First-principles data

Calculations on a neutral Li_i center in KB2SbO6 (No. 148) (40-atom supercell, referenced to the pure elements) with BEEF-vdW (remark: doubtful: it includes the strain energy of another functional's geometry) yield a formation enthalpy of -0.36 eV. With PBEsol, we obtain for a neutral Au_Pt center in CaPt4Au8 (No. 12) (26 atoms/cell) a density of states within about 0.4 eV of the Fermi energy of 0.440 states/eV per atom. With PBEsol, we obtain for La4Ni3Pb4 (R3) a density of states within about 0.4 eV of the Fermi energy of 0.785 states/eV per atom. With PBEsol, we obtain for a Si_P center in KInP2S7 (No. 5) (1 of 6 replaced) an energy of substitution of -0.19 eV. With r2SCAN, we obtain for a Te_Br center (5-fold site) in K2NiBr5 (No. 107) (1 of 20 replaced) a M_tot per cell of 3 μ_B and a maximum spin magnetic moment on a single atom of 1.069 μ_B. Calculations on a (11-20) surface slab of CoPt2Ni2Si4 (approx. thickness 8 Å, Ir instead of the outermost Co) with r2SCAN yield a calculated band gap E_g of 0.00 eV. With BEEF-vdW, we obtain for Y substituting for Ba in Ba2LaTaO6 (R-3) (1 in 8) (remark: doubtful: it includes the strain energy of another functional's geometry) an energy of substitution of 1.41 eV. Calculations on UFeGe (P21/m) with PBEsol yield a density of states within about 0.4 eV of the Fermi energy of 1.473 states/eV per atom, a near-E_F spin polarization of 31.20 % and a maximum spin magnetic moment on a single atom of 1.368 μ_B. With r2SCAN, we obtain for a neutral Al vacancy (next to 6 Al, 6 Co and 2 Cu) in Co5CuAl6 (Cmmm) (36-atom cell) (remark: doubtful) a density of states within about 0.4 eV of the Fermi energy of 0.357 states/eV per atom, a near-E_F spin polarization of 17.58 %, a M_tot per cell of 3.86 μ_B and a maximum spin magnetic moment on a single atom of 0.877 μ_B. Calculations on Ge substituting for As (site 3 of 3) in Ga8P5As3 (P1) (1 in 6) with BEEF-vdW (remark: doubtful: it includes the strain energy of another functional's geometry) yield an energy of substitution of 1.17 eV. With MGGAC, we obtain for WPt4(110) surface (No. 87) (4.4 Å thick film) a density of states within about 0.2 eV of the Fermi energy of 0.938 states/eV per atom. Calculations on a (001) film of Fe2Pd6Ag (about 8 Å thick (on the ordered crystal's own axes), with Co for the outermost Fe) with PBEsol+DMFT yield a max. long-lived d moment (PM state) of 1.981 μ_B and a max. d-shell μ_inst of 2.066 μ_B.